Simulation summary

- InGaZnO4 (space group P2/m), N on O's site next to a vacancy of In, Ga and Zn ordered in rows, charge -1, spin 1/2, on the In site with 6 O at a mean 2.19 Å and the O site with 1 Ga and 3 In at a mean 2.15 Å, about C1 symmetry, nucleus: In with 6 O at 2.08 to 2.31 Å, 3.11 Å from the atom with the most spin: PBEsol on HSE06 geometries (remark: this charge is never the stable one; the isotropic part lacks core polarization) isotropic hyperfine coupling constant a_iso for ¹¹⁵In 20.9 MHz, axial hyperfine parameter b for indium-115 (with A∥ = a + 2b) 2.27 MHz